Calculated properties

PBE predicts that rhombohedral CuTa(101̄0) surface (space group R3̄m, rhombohedral) (6.4 Å thick layer) has a DOS within ~0.2 eV of EF of 0.954 states/eV per atom.